First-principles data

## Ti2Ag in I4/mmm, at a temperature of 600 K
r2SCAN results
median heat-carrier speed in the most thermally conductive direction: 2.1 km/s
median lifetime of heat-carrying phonons along the direction of highest thermal conductivity: 1.7 ps

## TeSe2 in C2, at a temperature of 300 K
r2SCAN+rVV10 results
median heat-carrier speed in the least thermally conductive direction: 0.95 km/s
median phonon lifetime (heat-carrying modes, minimum-κ direction): 9.6 ps

## CrHf3Se8 in R-3m, at 600 K
r2SCAN+rVV10 results
median heat-carrier speed in the most thermally conductive direction: 1.9 km/s
median lifetime of heat-carrying phonons along the direction of highest thermal conductivity: 14 ps

## CsGdSiS4 in P212121, at 600 K
r2SCAN+rVV10 results
median heat-carrier speed in the most thermally conductive direction: 1.2 km/s
median lifetime of heat-carrying phonons along the direction of highest thermal conductivity: 3.8 ps

## SrGaAlSe4 in P4/nbm, at a temperature of 300 K
r2SCAN+rVV10 results
median heat-carrier speed in the most thermally conductive direction: 1.7 km/s
median lifetime of heat-carrying phonons along the direction of highest thermal conductivity: 12 ps

## MnRhTeO6 in P-31c, at a temperature of 600 K
r2SCAN+U results
median heat-carrier speed in the most thermally conductive direction: 2.8 km/s
median lifetime of heat-carrying phonons along the direction of highest thermal conductivity: 3.9 ps

## Ba2Ca2SbAsO in I4mm, at a temperature of 300 K
r2SCAN+rVV10 results
median heat-carrier speed in the most thermally conductive direction: 2.0 km/s
median lifetime of heat-carrying phonons along the direction of highest thermal conductivity: 11 ps

## InVO4 in Pnc2, at 600 K
r2SCAN results
median heat-carrier speed in the most thermally conductive direction: 2.7 km/s
median lifetime of heat-carrying phonons along the direction of highest thermal conductivity: 2.9 ps

## Sm2O2Te in I4/mmm, at a temperature of 300 K
r2SCAN results
median heat-carrier speed in the least thermally conductive direction: 2.0 km/s
median phonon lifetime (heat-carrying modes, minimum-κ direction): 12 ps

## MAX-phase Zr2InN, at a temperature of 300 K
r2SCAN results
median heat-carrier speed in the most thermally conductive direction: 1.7 km/s
median lifetime of heat-carrying phonons along the direction of highest thermal conductivity: 11 ps

## RhSF in P3m1, at a temperature of 300 K
r2SCAN+rVV10 results
median heat-carrier speed in the most thermally conductive direction: 2.8 km/s
median lifetime of heat-carrying phonons along the direction of highest thermal conductivity: 15 ps

## VS3 in P21/m, at a temperature of 600 K
r2SCAN+rVV10 results
median heat-carrier speed in the most thermally conductive direction: 2.9 km/s
median lifetime of heat-carrying phonons along the direction of highest thermal conductivity: 3.7 ps

## SnBSe3 in P1, at a temperature of 300 K
r2SCAN+rVV10 results
median heat-carrier speed in the most thermally conductive direction: 1.5 km/s
median lifetime of heat-carrying phonons along the direction of highest thermal conductivity: 19 ps

## Ag2ZnF8 in P21/c, at a temperature of 300 K
r2SCAN results
median heat-carrier speed in the most thermally conductive direction: 1.5 km/s
median lifetime of heat-carrying phonons along the direction of highest thermal conductivity: 5.5 ps

## CaGaAlSe4 in P4/nbm, at a temperature of 600 K
r2SCAN+rVV10 results
median heat-carrier speed in the most thermally conductive direction: 1.8 km/s
median lifetime of heat-carrying phonons along the direction of highest thermal conductivity: 4.2 ps

## La2Hf2O5Te2 in I4/mmm, at a temperature of 300 K
r2SCAN+rVV10 results
median heat-carrier speed in the most thermally conductive direction: 1.9 km/s
median lifetime of heat-carrying phonons along the direction of highest thermal conductivity: 18 ps

## Sr2ZnSbP in P21/m, at a temperature of 300 K
r2SCAN+rVV10 results
median heat-carrier speed in the most thermally conductive direction: 1.6 km/s
median lifetime of heat-carrying phonons along the direction of highest thermal conductivity: 8.5 ps

## InIrSe3 in C2/m, at a temperature of 300 K
r2SCAN results
median heat-carrier speed in the least thermally conductive direction: 1.1 km/s
median phonon lifetime (heat-carrying modes, minimum-κ direction): 59 ps

## CsCuO2 in Cmcm, at a temperature of 300 K
r2SCAN results
median heat-carrier speed in the most thermally conductive direction: 5.0 km/s
median lifetime of heat-carrying phonons along the direction of highest thermal conductivity: 1.4 ps

## Ag2MgGeS4 in Pmn21, at a temperature of 300 K
r2SCAN results
median heat-carrier speed in the most thermally conductive direction: 1.8 km/s
median lifetime of heat-carrying phonons along the direction of highest thermal conductivity: 7.2 ps

## wolframite-type MnMoO4, at a temperature of 300 K
r2SCAN+U results
median heat-carrier speed in the least thermally conductive direction: 1.9 km/s
median phonon lifetime (heat-carrying modes, minimum-κ direction): 5.0 ps

## CoMnSeO6 in C2/c, at a temperature of 300 K
r2SCAN+U results
median heat-carrier speed in the least thermally conductive direction: 2.5 km/s
median phonon lifetime (heat-carrying modes, minimum-κ direction): 13 ps

## hexagonal GaTe in P63/mmc, at 600 K
r2SCAN+rVV10 results
median heat-carrier speed in the most thermally conductive direction: 1.5 km/s
median lifetime of heat-carrying phonons along the direction of highest thermal conductivity: 24 ps

## AgIn4AlSe8 in P-42m, at a temperature of 600 K
r2SCAN+rVV10 results
median heat-carrier speed in the most thermally conductive direction: 1.0 km/s
median lifetime of heat-carrying phonons along the direction of highest thermal conductivity: 4.6 ps

## Sc2Se3 in R-3m, at a temperature of 600 K
r2SCAN+rVV10 results
median heat-carrier speed in the most thermally conductive direction: 1.9 km/s
median lifetime of heat-carrying phonons along the direction of highest thermal conductivity: 5.5 ps

## WMo3Se4S4 in P3m1, at a temperature of 300 K
r2SCAN+rVV10 results
median heat-carrier speed in the least thermally conductive direction: 1.4 km/s
median phonon lifetime (heat-carrying modes, minimum-κ direction): 120 ps

## Sr2MnZrS5 in Cmc21, at 600 K
r2SCAN results
median heat-carrier speed in the least thermally conductive direction: 1.6 km/s
median phonon lifetime (heat-carrying modes, minimum-κ direction): 5.4 ps

## KPtIO6 in P312, at a temperature of 300 K
r2SCAN results
median heat-carrier speed in the least thermally conductive direction: 1.3 km/s
median phonon lifetime (heat-carrying modes, minimum-κ direction): 17 ps

## CaSn2O3 in Pnma, at a temperature of 600 K
r2SCAN+rVV10 results
median heat-carrier speed in the least thermally conductive direction: 1.4 km/s
median phonon lifetime (heat-carrying modes, minimum-κ direction): 30 ps

## Ca3BCNCl2 in Pnma, at a temperature of 600 K
r2SCAN results
median heat-carrier speed in the most thermally conductive direction: 2.1 km/s
median lifetime of heat-carrying phonons along the direction of highest thermal conductivity: 1.7 ps

## CsSi(P2O7)F in P21, at a temperature of 300 K
r2SCAN results
median heat-carrier speed in the most thermally conductive direction: 2.0 km/s
median lifetime of heat-carrying phonons along the direction of highest thermal conductivity: 1.6 ps

## Bi2MgS4 in C2/m, at 300 K
r2SCAN results
median heat-carrier speed in the least thermally conductive direction: 0.83 km/s
median phonon lifetime (heat-carrying modes, minimum-κ direction): 15 ps